First-principles data

## Zr3SiO8 (Amm2)
SCAN results
remark: doubtful
directionally averaged hole effective mass (harmonic mean): 3.290 m0

## glaserite K$_{3}$NaS$_{2}$O$_{8}$, at p = 2.5 GPa
DFT-PBE results
remark: doubtful
directionally averaged hole effective mass (harmonic mean): 4.120 m0

## PbBiFeTiO6 (Imm2), +3% biaxial strain in the (001) plane, other dimensions held
DFT-PBEsol results
remark: doubtful
directionally averaged hole effective mass (harmonic mean): 3.106 m0

## In$_{2}$AlN$_{3}$ (P3m1)
DFT-PBE results
directionally averaged hole effective mass (harmonic mean): 0.204 m0

## PbSn$_{3}$O$_{4}$ (Cm), at p = 2 GPa
rev-vdW-DF2 results
directionally averaged hole effective mass (harmonic mean): 1.180 m0

## Ga3TeSeS, two-dimensional structure, biaxial strain ε∥ = +1.5%
GLLB-SC results
directionally averaged hole effective mass (harmonic mean): 2.285 m0

## Hg2Mg3S4Se (R3m), -2% biaxial strain in the (0001) plane
PW91 results
directionally averaged hole effective mass (harmonic mean): 0.240 m0
strain-induced change in total energy: 5.633 meV per atom
mean in-plane stress σ$_{∥}$ (positive = tensile): -1.764 GPa

## cubic perovskite GeTiO$_{3}$
TASK results
remark: doubtful
directionally averaged hole effective mass (harmonic mean): 1.621 m0

## GaAl$_{2}$BN$_{4}$ (Cm)
DFT-PBEsol results
directionally averaged hole effective mass (harmonic mean): 0.796 m0

## Ag2TaNbO6 (R-3), +1% uniaxial strain along [0001]
DFT-PBEsol results
directionally averaged hole effective mass (harmonic mean): 1.601 m0
strain-induced change in total energy: 0.526 meV per atom
uniaxial stress (tension positive): 1.557 GPa

## In$_{4}$BP$_{5}$ (Cm), (001) in-plane biaxial strain of -2%
DFT (r2SCAN) results
directionally averaged hole effective mass (harmonic mean): 0.176 m0
strain-induced change in total energy: 7.768 meV per atom
mean in-plane stress σ$_{∥}$ (positive = tensile): -2.754 GPa

## CrMoO$_{6}$ (P2$_{1}$/m), (001)-plane biaxial strain: -2.25%, cell clamped out of plane
AM05 results
directionally averaged hole effective mass (harmonic mean): 1.654 m0

## strontium titanium trioxide (SrTiO$_{3}$) (Pm$\bar{3}$m), keeping the SrHfO$_{3}$ lattice
DFT (r2SCAN) results
remark: doubtful
directionally averaged hole effective mass (harmonic mean): 1.301 m0

## MoSeTe (P-6m2)
LDA (VWN) results
directionally averaged hole effective mass (harmonic mean): 0.761 m0

## Na$_{3}$TlF$_{6}$ (Fm$\bar{3}$m)
DFT (r2SCAN) results
remark: doubtful
directionally averaged hole effective mass (harmonic mean): 8.070 m0

## TaPO$_{5}$ (C2/c), keeping the VPO$_{5}$ lattice
DFT (r2SCAN) results
remark: doubtful
directionally averaged hole effective mass (harmonic mean): 1.132 m0

## Ag4SiCO6 (C2)
DFT-PBE results
remark: doubtful
directionally averaged hole effective mass (harmonic mean): 4.052 m0

## cubic barium metastannate (Pm$\bar{3}$m)
DFT (r2SCAN) results
remark: doubtful
directionally averaged hole effective mass (harmonic mean): 1.034 m0

## lanthanum orthoniobate (LaNbO$_{4}$) (P$\bar{4}$m2)
DFT-PBE results
directionally averaged hole effective mass (harmonic mean): 8.486 m0

## B$_{2}$NP (P$\bar{6}$m2), at p = 2 GPa
DFT (LDA) results
directionally averaged hole effective mass (harmonic mean): 0.096 m0

## CuAlI3Br (Cm)
optB88-vdW results
directionally averaged hole effective mass (harmonic mean): 0.868 m0

## HgNCl (P2$_{1}$/c), at p = 4 GPa
DFT (r2SCAN) results
directionally averaged hole effective mass (harmonic mean): 0.452 m0

## Cd2WMoO8 (P2)
DFT-PBE results
remark: doubtful
directionally averaged hole effective mass (harmonic mean): 1.898 m0

## BaPbZr$_{2}$O$_{6}$ (Amm2), at p = 6 GPa
DFT (r2SCAN) results
remark: doubtful
directionally averaged hole effective mass (harmonic mean): 1.629 m0

## LaScHf$_{2}$O$_{7}$ (C2), under uniaxial strain of +0.8% in the [010] direction
DFT-PBEsol results
directionally averaged hole effective mass (harmonic mean): 1.536 m0
strain-induced change in total energy: -0.022 meV per atom
uniaxial stress (tension positive): 0.166 GPa

## LiBiSbCl (R3m), at p = 1 GPa
DFT (LDA) results
remark: doubtful
directionally averaged hole effective mass (harmonic mean): 0.176 m0

## SnGe$_{3}$Se$_{3}$Te (Pm)
GLLB-SC results
directionally averaged hole effective mass (harmonic mean): 0.394 m0

## CdZn$_{4}$S$_{4}$Se (R3m), under +4.5% shear between [1$\bar{1}$00] and [0001]
DFT-PBEsol results
directionally averaged hole effective mass (harmonic mean): 0.349 m0

## InGaAl2O6 (No. 146), +0.8% biaxial strain parallel to (0001)
DFT (LDA) results
directionally averaged hole effective mass (harmonic mean): 3.176 m0

## Ag$_{4}$OS (P$\bar{4}$3m)
rSCAN results
directionally averaged hole effective mass (harmonic mean): 0.473 m0

## Mg$_{3}$PAs (Cmme)
DFT-PBEsol results
directionally averaged hole effective mass (harmonic mean): 0.469 m0

## SnSi$_{5}$C$_{6}$ (P3m1)
GLLB-SC results
directionally averaged hole effective mass (harmonic mean): 0.675 m0